Relaxed structures from a DFT study of Ge on Al's site at the Sb core of the 90° Shockley partial in AlSb (F-43m)

They can include metastable forms and reference structures, such as a clean host or a free molecule. Learned potentials proposed many of the starting structures, and made any amorphous part.

The defect in the dipole's cell (Al287GeSb288, charge +1), relaxed in r2SCAN:
576
Lattice="21.3824 -21.4636 0.0156 23.9224 21.4636 -0.0279 0 0 17.4789" pbc="T T T"
Sb 22.251 -18.334 0.014
Al 24.753 -17.431 0.015
Sb 24.638 -14.755 0.01
Sb 17.07 -14.747 0.013
Al 19.602 -13.85 0.014
Sb 11.96 -11.172 0.025
Sb 19.564 -11.169 0.011
Al 22.093 -10.279 0.007
Sb 22.128 -7.599 0.008
Sb 29.621 -7.618 -0.001
Al 32.131 -6.761 0.016
Al 9.374 -6.665 0.019
Al 17.097 -6.69 0.001
Al 24.651 -6.7 0.004
Sb 32.188 -4.081 0.024
Sb 9.278 -3.988 0.019
Sb 24.783 -4.019 0.002
Al 4.179 -3.116 0.014
Al 19.793 -3.126 0
Sb 20.167 -0.465 -0.004
Al 1.237 0.459 0.026
Sb 23.027 3.127 -0.003
Sb 38.584 3.071 0.029
Sb 15.636 3.259 -0.009
Al 25.561 4.042 -0.003
Al 41.112 4.038 -0.004
Al 18.127 4.076 0.001
Sb 18.203 6.732 0.006
Sb 25.686 6.717 0.001
Sb 33.326 6.657 0.038
Al 20.702 7.611 -0.001
Al 28.222 7.606 0.007
Al 35.871 7.582 0.005
Sb 20.729 10.28 0.003
Sb 28.266 10.286 0.002
Al 15.717 11.094 0.025
Al 23.232 11.183 -0.004
Al 30.799 11.181 0.017
Sb 23.193 13.861 -0.009
Sb 30.772 13.865 -0.002
Al 18.176 14.637 0.008
Al 25.705 14.763 -0.008
Sb 25.584 17.439 -0.02
Al 20.567 18.332 0.002
Sb 3.784 -0.45 0.095
Al 8.663 0.43 0.063
Al 33.294 3.956 0.092
Sb 15.688 13.759 0.061
Al 34.706 -3.277 0.187
Al 15.098 0.67 0.317
Sb 35.232 -0.678 0.738
Al 12.733 0.658 1.401
Sb 37.883 -0.661 1.943
Sb 13.325 -3.89 2.019
Al 13.265 -6.594 2.118
Sb 31.34 -0.495 2.126
Al 26.469 0.47 2.106
Sb 11.94 3.167 2.057
Al 7.072 4.079 2.14
Al 14.385 4.143 2.149
Al 9.48 7.632 2.119
Sb 18.494 -18.311 2.198
Al 21.012 -17.412 2.2
Sb 20.877 -14.742 2.195
Sb 28.37 -14.722 2.169
Al 15.757 -13.885 2.199
Al 23.392 -13.852 2.192
Sb 15.752 -11.183 2.191
Sb 23.347 -11.177 2.189
Sb 30.834 -11.175 2.166
Al 33.354 -10.362 2.18
Al 18.294 -10.277 2.198
Al 25.856 -10.276 2.189
Al 10.697 -10.228 2.213
Sb 33.343 -7.703 2.185
Sb 18.334 -7.589 2.202
Sb 25.883 -7.603 2.186
Sb 10.71 -7.516 2.201
Al 20.878 -6.701 2.194
Al 28.394 -6.722 2.18
Sb 5.494 -3.992 2.208
Sb 21.013 -4.02 2.199
Sb 28.494 -4.043 2.179
Ge 38.248 -3.306 2.188
Al 31 -3.17 2.2
Al 15.971 -3.068 2.16
Al 23.556 -3.11 2.183
Al 8.023 -3.04 2.244
Sb 23.911 -0.443 2.166
Al 19.045 0.442 2.217
Al 42.809 0.493 2.156
Sb 4.611 3.119 2.183
Sb 19.297 3.116 2.188
Sb 26.834 3.134 2.171
Al 37.175 3.899 2.202
Al 21.804 4.027 2.187
Al 29.41 4.007 2.181
Sb 37.135 6.616 2.183
Sb 21.926 6.703 2.186
Sb 29.503 6.695 2.185
Sb 14.451 6.786 2.184
Al 16.964 7.594 2.192
Al 24.438 7.614 2.186
Al 32.058 7.571 2.232
Sb 16.974 10.253 2.208
Sb 24.484 10.294 2.185
Sb 32.092 10.277 2.202
Al 19.472 11.139 2.19
Al 27.005 11.196 2.186
Sb 19.443 13.813 2.19
Sb 26.981 13.878 2.18
Al 21.934 14.732 2.18
Al 29.508 14.79 2.186
Sb 21.814 17.407 2.169
Al 24.304 18.336 2.165
Sb 23.937 21.006 2.174
Al 35.853 -6.899 2.295
Sb 16.552 -0.449 2.254
Al 5.109 0.463 2.253
Sb 34.529 3.041 2.327
Sb 35.783 -4.22 2.419
Sb 7.707 -0.367 2.413
Al 33.78 0.467 2.667
Sb 12.774 -0.406 3.934
Sb 14.508 -7.517 4.34
Sb 32.114 -4.256 4.345
Al 12.168 -3.002 4.264
Sb 27.589 -0.451 4.329
Sb 41.509 -0.452 4.28
Al 30.091 0.469 4.257
Al 38.936 0.451 4.277
Sb 15.554 3.108 4.312
Al 41.111 4.033 4.347
Al 10.74 4.113 4.266
Sb 10.721 6.771 4.292
Al 20.567 18.353 4.328
Sb 22.26 -18.329 4.384
Al 24.763 -17.428 4.385
Sb 17.069 -14.754 4.379
Sb 24.634 -14.759 4.377
Al 19.603 -13.857 4.379
Al 27.134 -13.864 4.37
Sb 11.962 -11.183 4.39
Sb 19.568 -11.178 4.376
Sb 27.08 -11.197 4.369
Al 22.095 -10.286 4.373
Al 29.584 -10.328 4.356
Al 14.49 -10.226 4.366
Sb 29.578 -7.672 4.363
Sb 22.133 -7.608 4.371
Al 32.097 -6.896 4.374
Al 17.073 -6.656 4.384
Al 24.651 -6.702 4.369
Al 9.456 -6.539 4.391
Sb 39.487 -4.104 4.408
Sb 17.171 -3.968 4.394
Sb 24.779 -4.026 4.364
Sb 9.484 -3.808 4.394
Al 4.151 -3.128 4.382
Al 19.761 -3.106 4.38
Al 27.299 -3.124 4.36
Sb 3.781 -0.458 4.376
Al 15.274 0.421 4.412
Al 1.26 0.469 4.358
Al 22.709 0.458 4.388
Sb 23.042 3.127 4.368
Sb 30.661 3.1 4.393
Sb 38.563 3.107 4.36
Sb 8.243 3.256 4.357
Al 18.055 4.002 4.364
Al 25.577 4.038 4.359
Sb 33.321 6.646 4.444
Sb 18.17 6.677 4.375
Sb 25.703 6.72 4.365
Al 13.214 7.634 4.364
Al 20.674 7.578 4.37
Al 28.238 7.62 4.366
Al 35.872 7.57 4.376
Sb 13.205 10.284 4.372
Sb 20.714 10.252 4.372
Sb 28.292 10.31 4.366
Al 15.726 11.086 4.401
Al 23.217 11.167 4.37
Al 30.829 11.229 4.377
Sb 23.182 13.845 4.367
Sb 30.84 13.934 4.365
Al 18.175 14.66 4.366
Al 25.692 14.75 4.362
Sb 25.564 17.424 4.353
Sb 20.154 -0.445 4.452
Al 33.282 3.943 4.513
Sb 15.707 13.74 4.454
Al 34.522 -3.273 4.631
Al 8.825 0.665 4.696
Sb 34.005 -0.662 5.153
Al 11.186 0.65 5.78
Sb 31.345 -0.669 6.31
Sb 11.913 3.164 6.433
Sb 30.83 -11.186 6.541
Sb 15.773 -11.149 6.547
Al 13.261 -6.596 6.546
Sb 28.454 -4.096 6.547
Sb 21.027 -4.027 6.55
Sb 13.315 -3.889 6.539
Al 30.968 -3.303 6.526
Sb 37.891 -0.5 6.491
Al 26.455 0.486 6.538
Al 42.789 0.472 6.48
Al 14.406 4.032 6.509
Al 21.792 4.014 6.548
Sb 14.436 6.702 6.53
Al 9.483 7.617 6.494
Al 24.436 7.601 6.55
Sb 26.968 13.859 6.546
Al 21.924 14.746 6.545
Al 29.493 14.762 6.544
Sb 21.789 17.425 6.531
Al 24.289 18.343 6.53
Sb 23.959 21.019 6.512
Sb 18.466 -18.327 6.564
Al 20.991 -17.427 6.567
Sb 20.865 -14.753 6.567
Sb 28.364 -14.719 6.571
Al 23.383 -13.864 6.564
Al 15.802 -13.835 6.564
Sb 23.336 -11.189 6.561
Al 18.313 -10.266 6.559
Al 25.845 -10.292 6.552
Al 33.338 -10.34 6.574
Al 10.698 -10.233 6.574
Sb 33.329 -7.686 6.585
Sb 18.351 -7.587 6.552
Sb 25.864 -7.622 6.555
Sb 10.709 -7.522 6.572
Al 35.832 -6.862 6.646
Al 28.376 -6.761 6.552
Al 20.892 -6.701 6.555
Sb 5.467 -4.027 6.558
Al 38.196 -3.172 6.581
Al 7.983 -3.063 6.559
Al 23.568 -3.116 6.551
Al 15.928 -3.036 6.601
Sb 23.935 -0.451 6.562
Al 18.831 0.449 6.621
Al 4.894 0.452 6.604
Sb 4.604 3.128 6.559
Sb 19.271 3.108 6.554
Sb 26.817 3.148 6.554
Al 29.376 4.039 6.554
Al 37.279 4.021 6.586
Al 7.074 4.084 6.57
Sb 21.92 6.694 6.554
Sb 29.491 6.719 6.56
Sb 37.196 6.704 6.558
Al 16.941 7.569 6.561
Al 32.041 7.603 6.6
Sb 16.965 10.234 6.585
Sb 24.479 10.281 6.553
Sb 32.085 10.299 6.569
Al 19.462 11.136 6.551
Al 27.001 11.179 6.551
Sb 19.436 13.812 6.551
Sb 35.802 -4.207 6.728
Sb 7.379 -0.444 6.654
Sb 34.737 3.101 6.705
Sb 16.222 -0.365 6.77
Al 35.462 0.521 7.037
Sb 11.151 -0.433 8.294
Al 11.796 -3.03 8.625
Al 30.351 0.463 8.616
Al 39.157 0.458 8.62
Al 10.751 4.097 8.631
Sb 24.637 -14.756 8.749
Al 27.125 -13.82 8.742
Sb 27.091 -11.155 8.74
Al 14.501 -10.257 8.737
Al 22.095 -10.277 8.747
Al 29.603 -10.289 8.725
Sb 14.542 -7.566 8.708
Sb 22.13 -7.597 8.747
Sb 29.62 -7.619 8.738
Al 17.098 -6.689 8.741
Al 24.653 -6.699 8.742
Sb 39.479 -4.13 8.718
Sb 17.229 -4.013 8.735
Sb 24.788 -4.019 8.739
Al 19.795 -3.125 8.74
Al 27.314 -3.114 8.729
Sb 20.168 -0.464 8.736
Sb 27.764 -0.451 8.658
Sb 41.656 -0.463 8.692
Al 22.691 0.462 8.722
Sb 8.307 3.118 8.723
Sb 23.027 3.128 8.738
Sb 30.695 3.12 8.711
Sb 15.636 3.259 8.731
Al 25.561 4.042 8.738
Al 41.115 4.048 8.735
Al 18.127 4.077 8.741
Sb 18.202 6.734 8.746
Sb 25.686 6.717 8.742
Sb 10.713 6.751 8.676
Al 13.219 7.592 8.714
Al 20.7 7.618 8.737
Al 28.222 7.606 8.748
Al 35.872 7.584 8.744
Sb 13.212 10.245 8.725
Sb 20.723 10.29 8.742
Sb 28.265 10.287 8.743
Al 23.228 11.189 8.735
Sb 23.186 13.866 8.733
Sb 30.771 13.866 8.739
Al 18.177 14.669 8.732
Al 25.698 14.764 8.73
Sb 25.574 17.44 8.718
Al 20.547 18.322 8.725
Sb 22.249 -18.335 8.754
Al 24.75 -17.432 8.755
Sb 17.074 -14.739 8.753
Al 19.605 -13.845 8.754
Sb 11.961 -11.171 8.763
Sb 19.566 -11.165 8.75
Al 32.129 -6.758 8.762
Al 9.373 -6.666 8.759
Sb 32.191 -4.079 8.759
Sb 9.277 -3.988 8.76
Al 4.171 -3.117 8.752
Sb 3.782 -0.451 8.834
Al 8.662 0.429 8.802
Al 1.235 0.458 8.769
Sb 38.589 3.095 8.759
Al 33.297 3.959 8.836
Sb 33.326 6.66 8.778
Al 15.714 11.109 8.768
Al 30.799 11.181 8.757
Sb 15.69 13.771 8.816
Al 34.706 -3.274 8.962
Al 15.098 0.67 9.057
Sb 35.243 -0.665 9.481
Al 12.733 0.658 10.14
Sb 37.889 -0.661 10.679
Sb 13.325 -3.89 10.758
Al 26.47 0.469 10.845
Sb 11.94 3.167 10.796
Sb 18.489 -18.316 10.937
Al 21.006 -17.414 10.94
Sb 20.876 -14.743 10.935
Sb 28.366 -14.727 10.909
Al 15.758 -13.881 10.939
Al 23.391 -13.853 10.932
Sb 15.753 -11.18 10.931
Sb 23.346 -11.178 10.928
Sb 30.826 -11.184 10.905
Al 33.344 -10.369 10.92
Al 18.295 -10.275 10.937
Al 25.854 -10.277 10.928
Sb 33.333 -7.719 10.925
Sb 18.335 -7.587 10.942
Sb 25.881 -7.605 10.925
Sb 10.711 -7.517 10.941
Al 20.88 -6.7 10.933
Al 28.392 -6.724 10.919
Al 13.265 -6.594 10.858
Sb 5.487 -3.992 10.947
Sb 21.016 -4.02 10.938
Sb 28.492 -4.045 10.917
Al 38.253 -3.303 10.931
Al 30.999 -3.176 10.938
Al 15.972 -3.067 10.899
Al 23.56 -3.111 10.921
Sb 31.341 -0.499 10.869
Sb 23.912 -0.443 10.905
Al 42.798 0.484 10.897
Sb 4.608 3.116 10.922
Sb 19.297 3.117 10.927
Sb 26.835 3.133 10.91
Al 37.181 3.905 10.94
Al 21.803 4.031 10.927
Al 29.411 4.006 10.921
Al 7.069 4.075 10.879
Al 14.385 4.144 10.888
Sb 37.135 6.621 10.922
Sb 21.923 6.709 10.925
Sb 29.504 6.694 10.925
Sb 14.451 6.787 10.923
Al 9.476 7.626 10.858
Al 16.963 7.6 10.931
Al 24.437 7.618 10.926
Sb 16.973 10.257 10.946
Sb 24.48 10.297 10.924
Sb 32.092 10.278 10.942
Al 19.466 11.158 10.929
Al 27.002 11.198 10.925
Sb 19.428 13.829 10.93
Sb 26.976 13.88 10.92
Al 21.92 14.742 10.92
Al 29.504 14.79 10.925
Sb 21.798 17.416 10.909
Al 24.289 18.334 10.905
Sb 23.93 21.005 10.913
Al 10.697 -10.229 10.953
Al 35.824 -6.866 11.039
Al 8.018 -3.041 10.983
Sb 16.552 -0.448 10.994
Al 19.045 0.443 10.956
Al 5.107 0.461 10.993
Al 32.059 7.572 10.973
Sb 34.534 3.043 11.068
Sb 35.793 -4.213 11.166
Sb 7.706 -0.368 11.152
Al 33.783 0.467 11.401
Sb 12.774 -0.406 12.673
Al 12.167 -3.002 13.003
Sb 41.489 -0.456 13.018
Al 30.091 0.467 12.996
Al 38.909 0.466 12.972
Al 10.739 4.113 13.005
Sb 10.72 6.77 13.031
Sb 22.257 -18.331 13.123
Al 24.76 -17.431 13.124
Sb 17.07 -14.751 13.118
Sb 24.631 -14.761 13.117
Al 19.603 -13.855 13.118
Al 27.131 -13.867 13.109
Sb 11.963 -11.184 13.131
Sb 19.569 -11.177 13.115
Sb 27.076 -11.201 13.109
Al 22.096 -10.285 13.113
Al 29.579 -10.333 13.095
Al 14.49 -10.226 13.106
Sb 29.571 -7.677 13.104
Sb 22.133 -7.608 13.111
Sb 14.509 -7.517 13.08
Al 32.089 -6.899 13.108
Al 17.074 -6.656 13.124
Al 24.651 -6.702 13.108
Al 9.455 -6.54 13.13
Sb 32.087 -4.262 13.098
Sb 17.172 -3.968 13.132
Sb 24.779 -4.026 13.104
Sb 9.483 -3.809 13.132
Al 4.144 -3.129 13.123
Al 19.763 -3.106 13.119
Al 27.299 -3.125 13.1
Sb 3.778 -0.459 13.116
Sb 27.589 -0.453 13.069
Al 1.257 0.467 13.095
Al 22.71 0.459 13.127
Sb 15.554 3.109 13.052
Sb 23.042 3.128 13.106
Sb 30.662 3.099 13.132
Sb 38.564 3.12 13.105
Sb 8.243 3.255 13.096
Al 18.055 4.003 13.103
Al 25.577 4.038 13.097
Al 41.109 4.037 13.086
Sb 18.169 6.678 13.113
Sb 25.702 6.72 13.103
Al 13.214 7.634 13.103
Al 20.671 7.585 13.11
Al 28.237 7.621 13.105
Al 35.873 7.568 13.118
Sb 13.205 10.283 13.11
Sb 20.709 10.261 13.111
Sb 28.291 10.311 13.104
Al 15.724 11.096 13.138
Al 23.213 11.172 13.11
Al 30.828 11.229 13.116
Sb 23.175 13.85 13.104
Sb 30.839 13.934 13.103
Al 18.178 14.688 13.123
Al 25.686 14.751 13.102
Sb 25.555 17.425 13.094
Al 20.545 18.342 13.085
Sb 39.484 -4.104 13.151
Sb 20.155 -0.445 13.191
Al 15.274 0.422 13.151
Sb 33.322 6.645 13.185
Sb 15.71 13.747 13.179
Al 34.502 -3.302 13.336
Al 33.284 3.941 13.251
Al 8.825 0.664 13.435
Sb 34.003 -0.683 13.882
Al 11.186 0.65 14.519
Sb 31.347 -0.668 15.049
Sb 37.893 -0.504 15.208
Al 42.784 0.469 15.2
Sb 11.913 3.164 15.173
Al 14.406 4.031 15.249
Al 9.483 7.615 15.233
Sb 18.464 -18.33 15.302
Al 20.99 -17.429 15.307
Sb 20.864 -14.754 15.307
Sb 28.364 -14.72 15.31
Al 23.382 -13.865 15.304
Al 15.8 -13.838 15.303
Sb 15.772 -11.151 15.287
Sb 23.335 -11.19 15.302
Sb 30.829 -11.188 15.279
Al 18.312 -10.267 15.298
Al 25.844 -10.293 15.292
Al 33.337 -10.342 15.31
Al 10.698 -10.233 15.314
Sb 33.327 -7.689 15.319
Sb 18.351 -7.588 15.292
Sb 25.862 -7.623 15.296
Sb 10.709 -7.522 15.311
Al 28.374 -6.761 15.291
Al 20.891 -6.702 15.295
Al 13.26 -6.596 15.286
Sb 28.445 -4.096 15.294
Sb 5.467 -4.027 15.295
Sb 21.026 -4.027 15.29
Sb 13.315 -3.889 15.277
Al 30.955 -3.299 15.27
Al 38.193 -3.176 15.295
Al 7.983 -3.063 15.298
Al 23.567 -3.116 15.291
Al 15.928 -3.036 15.34
Sb 23.935 -0.452 15.301
Al 4.894 0.452 15.342
Al 26.454 0.486 15.276
Sb 4.604 3.127 15.298
Sb 19.271 3.108 15.292
Sb 26.816 3.148 15.292
Al 21.792 4.014 15.286
Al 29.375 4.04 15.29
Al 37.277 4.014 15.329
Al 7.074 4.084 15.309
Sb 14.436 6.701 15.269
Sb 21.919 6.694 15.29
Sb 29.491 6.719 15.298
Sb 37.195 6.699 15.302
Al 16.941 7.568 15.299
Al 24.436 7.601 15.288
Al 32.041 7.602 15.338
Sb 16.966 10.233 15.319
Sb 24.479 10.281 15.289
Sb 32.085 10.299 15.308
Al 19.463 11.135 15.299
Al 27.001 11.179 15.29
Sb 19.437 13.81 15.296
Sb 26.968 13.859 15.283
Al 21.924 14.745 15.289
Al 29.493 14.762 15.283
Sb 21.789 17.425 15.278
Al 24.29 18.343 15.28
Sb 23.956 21.019 15.251
Al 35.831 -6.867 15.367
Sb 35.799 -4.212 15.446
Sb 7.379 -0.445 15.394
Al 18.831 0.449 15.36
Sb 34.736 3.089 15.445
Sb 16.222 -0.366 15.509
Al 35.463 0.505 15.759
Sb 11.152 -0.433 17.033
Al 39.169 0.432 17.329
Sb 14.541 -7.567 17.448
Al 11.797 -3.03 17.364
Sb 27.762 -0.45 17.398
Sb 41.67 -0.461 17.431
Al 30.349 0.465 17.35
Sb 30.692 3.121 17.449
Al 10.751 4.097 17.37
Sb 10.713 6.752 17.415
Al 27.127 -13.819 17.482
Sb 27.092 -11.154 17.48
Al 14.5 -10.259 17.477
Al 29.605 -10.288 17.464
Sb 39.482 -4.138 17.458
Sb 17.228 -4.014 17.474
Al 27.308 -3.112 17.473
Al 22.691 0.462 17.461
Sb 8.307 3.119 17.462
Al 13.22 7.59 17.454
Sb 13.211 10.244 17.462
